Task: estimate the r2SCAN ΔSCF result for an O atom (of a hydroxyl; neighbours Ga at 1.92 Å (which has 4 O), Zn at 2.16 Å (5 O); H at 0.975 Å; 0.97 Å from the defect) at interstitial H (charge +1; as a hydroxyl; nearest metals Ga at 2.3 Å, Zn at 2.4 Å, Zn at 2.6 Å, In at 2.8 Å and In at 2.8 Å) in InGaZnO4 with an amorphous structure (remark: a learned potential made the glass; includes a lasting rearrangement of the glass; without the cell's charged background, about 0.2 eV higher per unit of positive charge).
Answer: E_B(O 1s) − ⟨E_B(O 1s, defect-free film)⟩ 1.11 eV